First-principles data

Q: What does ωB97M-V/SMD//B3LYP-D4 give for water attack facilitated by H3PO4(aq) on the SiN_x model cluster Si(NH2)2(OH)-N(SiH3)2 with rupture of the Si–N bond (3 additional explicit water molecules, 1 M etchant, associative pathway, not the lowest path found) (remark: this method missed its lab check; ωB97M-V's Si-N barriers are far below those from measured etch rates)?
A: The maximum Gibbs energy rise from the reactants or any minimum to a later transition state at 25 °C is 81.5 kJ mol⁻¹.

Task: estimate the RPBE result for substitutional Zn on the Ni site at the 1/2⟨110⟩ edge dislocation in nickel in No. 225 (Burgers vector b = 1/2⟨110⟩, ξ = ⟨112⟩, glide on (111), linear defect density of 1 per 8.7 Å).
Answer: d_NN(Zn) at the dislocation core 2.46 Å, Löwdin Q(Zn), core site 0.88 e, Hirshfeld-projected atomic moment of zinc at the dislocation core 0.05 μ_B, separation between the most favourable binding site and the centre of the dislocation core 3.0 Å and excess Voronoi volume of its most stable site in the clean dislocation core 6.4 %

Q: What does hybrid DFT (HSE06) give for Hf-site Ni in monoclinic hafnia (net magnetization 2 μB (q = 0), 1 μB (q = -1)) (remark: the spin is unsure)?
A: The ΔQ (0/-1) is 3.45 amu^½ Å and the max. atomic displacement, 0/-1 is 0.18 Å.

Q: What does DFT (r2SCAN) give for a Zn atom (bonded to 4 O; 3.58 Å from the defect) at an O vacancy (charge +2; the missing O was bonded to 2 In and 2 Zn; nearest metals In at 2.4 Å, Zn at 2.4 Å, In at 2.4 Å, Zn at 2.5 Å and Zn at 3.2 Å) in amorphous InGaZnO4 (cooled at 270 K/ps) (remark: such values missed their lab check; a learned potential made the glass; the sign means little, as η is near 1)?
A: The C_Q(⁶⁷Zn) is -22.9 MHz and the η_Q is 0.95.

Task: estimate the transition-state theory on ωB97M-V//r²SCAN+rVV10 result for the reaction NH2* + nPrCOOH → C4H7O2* + NH3 (nPrCOOH = butanoic acid) on non-crystalline Si3N4 with 4.3 surface NH2 and 4.3 surface NH per square nanometer (1.16 nm² periodic slab, gas held at 10 Pa) (remark: r2SCAN+rVV10 missed its lab check on sticking probabilities; its edge-sharing tetrahedra may be unusually reactive; one patch of a glass that a learned potential made; the slab has a lower form).
Answer: Arrhenius activation energy at 250 °C, relative to the adsorbed state 0.91 eV, decadic logarithm of the rate coefficient in s⁻¹ for reaction out of the adsorbed state at 250 °C 4.3, log10 of the rate constant of the reverse reaction in s⁻¹ at 250 °C 5.1 and lg of the reactive collision probability at the surface at 250 °C -4.2

Q: What does ωB97M-V//ωB97X-D3(BJ) give for the gas-phase dissociative ionization e⁻ + AlMePh → AlMe⁺ + Ph + 2 e⁻ (remark: not checked against measurements)?
A: The thermodynamic threshold (T = 0 K) is 9.94 eV.

Q: What does DD-PBE0 give for the F_O defect in a-In-Ga-Zn-O with a cation ratio of In:Ga:Zn = 1:3:2 (in place of an O atom that was bonded to Ga at 1.84 and 1.85 Å and Zn at 1.99 Å, Fermi level at the bottom of the conduction band, with 1/2 F2 and 1/2 O2 as references) (remark: a learned potential made the glass; not checked against measurements; one site in one model; the ion has left its site, so it's more like an interstitial near a neutral vacancy)?
A: The E^f (q = -1) is -0.01 eV.

Task: estimate the HSE06 on r²SCAN+rVV10 geometries result for a perovskite SrTiO3/SrHfO3 (110) superlattice (m = 1 and n = 1 cation layers, stress σ = 0, P21) (remark: not checked against measurements).
Answer: computed energy band gap 4.46 eV

Q: What does PBEsol ΔSCF on r²SCAN geometries give for O-site F in ordered Hf0.5Zr0.5O2 in No. 7 (polar orthorhombic phase, Hf and Zr in alternate (001) planes, charge +1, on the O site with 2 Hf at 2.04 to 2.13 Å and 1 Zr at 2.17 Å, atom: O with 2 Hf at 2.11 to 2.14 Å and 2 Zr at 2.17 to 2.30 Å, 4.2 Å from the defect) (remark: such values missed their lab check)?
A: The O 1s core-level shift relative to the same site in the perfect crystal is 0.36 eV and the O 1s core-level binding energy shift relative to the average over O sites in the perfect crystal is 0.58 eV.

Q: What does r²SCAN+rVV10 give for the etch step (*Ge)SiCl3 → *GeCl + SiCl2(g) (SiCl2 leaving; once the site has reacted with 2 Cl2; Ge in place of three of the site's Si neighbours) on Si(100)-(2×1), with one Cl on each dimer atom (1.18 nm² cell) (remark: this method missed its lab check on desorption; includes the strain of a crowded layer)?
A: The reaction energy including product desorption is 1.29 eV.

Task: estimate the PBEsol ΔSCF on r²SCAN+rVV10 geometries result for a C atom (in C14H17Ru; bonded to 2 H and C, and to 2 Ru of the surface) of the adsorbed product of the step Ru(EtCp)2 → C14H17Ru* + H* (Ru(EtCp)2 dissociates at a C-H bond of an ethyl's CH3) on Ru(0001) (clean surface) (surface coverage 0.99 nm⁻²) (remark: not checked against measurements; the product may have lower forms).
Answer: C 1s XPS chemical shift vs. C bonded to H, 2 C and Ru in the free Ru(EtCp)2 molecule (non-hydrogen neighbours at 1.43, 1.43 and 2.18 Å), after addition of the work function of the adsorbate-free surface -0.34 eV

Task: estimate the DFT (r2SCAN) result for yttrium copper germanide (YCu2Ge2) in No. 139 (structure optimized with r2SCAN).
Answer: a-axis ρ₀λ figure of merit in the constant-mean-free-path approximation 18.4 ×10⁻¹⁶ Ω m², product of bulk resistivity and electron mean free path for current along c, with constant mean free path 16.8 ×10⁻¹⁶ Ω m² and resistivity × mean free path (constant MFP, based on direction-averaged conductivity) 17.9 ×10⁻¹⁶ Ω m²

Q: What does HISS give for an interstitial O2 molecule in amorphous In-Ga-Zn oxide (In:Ga:Zn = 1:4:1) (at a site beside a void where it rests at charge 0 as a triplet O2 molecule, with O bonded to no metal, and O bonded to no metal) (remark: a learned potential made the glass; not checked against measurements, and a related check on crystals missed; one site in one model)?
A: The U_eff is -0.02 eV.

Task: estimate the RPBE//rev-vdW-DF2 result for conversion of the ring species cyclo[CH2CH2CH2CH2CH]* to cyclo[CH2CH2CH2CHCH]* with release of H* onto Co/Si-terminated CoSi2(110) (remark: not checked against measurements).
Answer: reaction energy E_rxn, non-interacting separate adsorbates -0.13 eV

Q: What does DFT (PBEsol) give for H in an interstitial site at the mixed dislocation with b = (1/2)⟨111⟩ and a 71° angle between line and Burgers vector in molybdenum in No. 229 (Burgers vector b = 1/2⟨111⟩, ξ = ⟨111⟩, glide on (110), linear defect density of 1 per 8.1 Å) (remark: the same calculation in r2SCAN missed its lab check in other metals)?
A: The dislocation binding energy E_b (E_b > 0 means attraction) is 0.72 eV.

Q: What does ωB97M-V/SMD//B3LYP-D4 with no outer waters give for the uncharged aqueous species [Mn(OH)3(H2O)3] (octahedron, 2S+1 = 5)?
A: The HOMO energy level (E_HOMO) is -9.877 eV, the LUMO level (possibly a diffuse orbital) is 0.178 eV, the continuum-model energy of solvation is -168.4 kJ mol⁻¹ and the molecular electric dipole moment is 8.87 D.

Task: estimate the ωB97X-D3(BJ) result for gaseous Ru(dmae)2⁻ (doublet, anion of: bis(2-dimethylaminoethoxo)ruthenium).
Answer: Hirshfeld partial charge on ruthenium 0.06 e, Hirshfeld charge on each 2-dimethylaminoethoxo ligand -0.53 e, Hirshfeld spin population on the Ru atom 0.90 and Hirshfeld spin population on each 2-dimethylaminoethoxo ligand 0.05

Task: estimate the r²SCAN-D4//ωB97X-D3(BJ) result for the gas-phase dissociative ionization e⁻ + Si(vinyl)Cl3 → Si(vinyl)Cl2 + Cl⁺ + 2 e⁻ (remark: not checked against measurements).
Answer: thermodynamic threshold (T = 0 K) 17.63 eV

Q: What does DFT (PBEsol) give for a substitutional Ni dopant in bcc tantalum (remark: this method missed its lab check)?
A: The triply degenerate eigenvalue of the elastic dipole tensor (> 0 for dilatation of the crystal) is -8.9 eV.

Q: What does DFT (r2SCAN) give for (Sc, Nb) co-doped monoclinic ZrO2 (P21/c) with 12.5% Sc and 12.5% Nb on the cation sites (no applied stress, one SQS realization with cell contents Zr24Sc4Nb4O64)?
A: The direction-averaged clamped-strain static permittivity is 21.4, the smallest principal component of the clamped static dielectric tensor is 17.2, the ε_2^S (static, ε_1^S ≤ ε_2^S ≤ ε_3^S, principal values) is 22.5 and the maximum principal static dielectric constant, strain-clamped is 24.5.

Q: What does a collision-limit estimate on CCSD(T)//PBE0-D3(BJ) give for the gas-phase reaction GeH3Cl → GeH2Cl + H (remark: not checked against measurements)?
A: The upper limit of log10 k∞ (k∞ in s⁻¹) at 200 °C is -21.6, the upper limit of log10 k∞ (k∞ in s⁻¹) at 300 °C is -14.8 and the upper limit of log10 k∞ (k∞ in s⁻¹) at 400 °C is -10.0.

Task: estimate the rev-vdW-DF2 result for C6H6 bound to the (001) face of β-Mo2N terminated by both molybdenum and nitrogen (remark: this method missed its lab check).
Answer: ΔE_ads (negative for stable adsorption) -2.55 eV and formation energy w.r.t. CH4(g) + H2(g) 3.81 eV

Task: estimate the optB88-vdW//rev-vdW-DF2 result for the reaction CH3CO* → CH2CO* + H* on Si-terminated IrSi(011) (axes b < a < c) (remark: the same calculation in rev-vdW-DF2 missed its lab check).
Answer: activation barrier relative to the adsorbed reactant 1.22 eV

Task: estimate the transition-state theory with Eckart tunneling on ωB97M-V//ωB97X-D3(BJ) result for the gas-phase addition reaction of VOCl3 with N2H4 giving V(NH2NH)(OH)Cl3 (remark: not checked against measurements; may be far slower at low pressure).
Answer: log₁₀[k_∞(100 °C)/(cm³ molec⁻¹ s⁻¹)] -28.2, log₁₀[k_∞(200 °C)/(cm³ molec⁻¹ s⁻¹)] -25.6, log₁₀[k_∞(300 °C)/(cm³ molec⁻¹ s⁻¹)] -23.8 and log₁₀[k_∞(400 °C)/(cm³ molec⁻¹ s⁻¹)] -22.4

Q: What does rev-vdW-DF2//r²SCAN+rVV10 give for RuCpEt(CO)2 adsorbed on amorphous SiO2 with 2.1 OSiMe3 and 2.1 OH per nm² (molecular adsorption, coverage 0.69 nm⁻²) (remark: not checked against measurements; one small patch, and a learned potential made the glass; the surface is metastable, as it has a lower form)?
A: The binding energy to the surface (negative if bound) is -0.70 eV.

Q: What does r²SCAN-D4//ωB97X-D3(BJ) give for the gas-phase ion-pair formation e⁻ + Rh(C5Me5)(cod) → Rh(C5Me5)⁻ + cod⁺ + e⁻ (cod: 1,5-cyclooctadiene) (remark: not checked against measurements; the double hybrid and the other functionals disagree)?
A: The thermodynamic threshold (T = 0 K) is 11.55 eV.

Task: estimate the r²SCAN ΔSCF result for an O atom (bonded to 3 Hf at 2.08 to 2.21 Å; 2.0 Å from the defect's centre; 5.0 Å into the amorphous HfO2 from the electrode's outer plane) at an O vacancy (4.2 Å into the amorphous HfO2 from the electrode's outer plane) in a stack of amorphous HfO2 between TiN(001) electrodes with 5.2 more O per nm² (remark: atoms' shifts narrowly missed their lab check; one small model of the interface; the stack has a lower, rebuilt form; includes a wider rearrangement of the stack; the shift's zero is unsure by a few tenths of an eV).
Answer: ΔBE(O 1s) vs. the defect-free a-HfO2 average at 3–5.5 Å from the metal 0.12 eV

Q: What does PBEsol on r²SCAN+rVV10 geometries give for a shorted metal-ferroelectric-metal structure of Pca2_1 Hf0.5Zr0.5O2(001) with Ta-terminated TaN(111) as top and bottom electrodes (8 cation planes thick, ordered alloy, rock-salt TaN strained to fit the film, abrupt single-domain model, polarization counted from cubic fluorite, polarized from bottom to top, with one O moved from the film's outermost layer into the electrode at the top interface, one per 79 Å², neutral cell) (remark: not checked against measurements; an electrode reconstructed; the vacancy moved or changed its form; the defect is spread over several sites; an unfinished lab check has two electrodes in the wrong order)?
A: The energy to transfer that O atom into the electrode is 1.47 eV.

Task: estimate the B2GP-PLYP-D3(BJ)//ωB97X-D3(BJ) result for the gas-phase dissociation Co(CO)(NO)(CNMe) → Co(CO)(NO) + CNMe (CNMe: methyl isocyanide) (remark: not checked against measurements).
Answer: bond dissociation energy D_0 1.69 eV

Q: What does RPBE give for Ni-site Zr in nickel monoaluminide in No. 221 (remark: not checked against measurements; may not be converged with the cell's size)?
A: The E_f − E_f,min for Zr sites, Ni-rich limit bounded by zero native defect formation energy is 2.61 eV, the E_f − E_f,min for Zr sites, Al-rich limit bounded by zero native defect formation energy is 0.80 eV and the formation energy above that of the most favorable Zr site, for chemical potentials at the middle of their allowed range is 1.70 eV.

Q: What does transition-state theory on optB88-vdW//r²SCAN+rVV10 give for the reaction Ru(EtCp)(dmpd) → Ru(EtCp)* + dmpd* (Ru(EtCp)(dmpd) = (2,4-dimethylpentadienyl)(ethylcyclopentadienyl)ruthenium) on bare Cu(111) slab (0.88 nm² periodic slab, gas held at 10 Pa) (remark: r2SCAN+rVV10 missed its lab check on sticking probabilities; a higher saddle may lie on the way; a structure isn't fully relaxed; crowded by its periodic images; the product can fall back, so it assumes a further step that takes 1 s; the saddle covers only part of the step; with estimated vibrations)?
A: The log10 of the site-normalised net rate (s⁻¹) at 150 °C, parallel reactions not considered is -13.1, the log10 of the site-normalised net rate (s⁻¹) at 250 °C, parallel reactions not considered is -13.1, the log10 of the site-normalised net rate (s⁻¹) at 350 °C, parallel reactions not considered is -13.3 and the log10 of the site-normalised net rate (s⁻¹) at 450 °C, parallel reactions not considered is -13.4.

Q: What does DFT (r2SCAN) give for Sb-doped Ge (Fd-3m, 3.12 at.% substitutional Sb, 1.4×10²¹ cm⁻³) (periodic dopants in the neutral charge state, undoped r2SCAN lattice vectors, spin-orbit effects omitted, bottom of the conduction band taken at L) (remark: not checked against measurements)?
A: The dopant-induced shift of the lowest CBM sublevel is -0.129 eV, the spectral weight of the lowest sublevel of the split CBM is 25 %, the E(2nd-lowest split CBM level, doped) − E_CBM(undoped) is -0.073 eV and the spectral weight carried by the second-lowest level arising from the conduction-band-edge splitting is 75 %.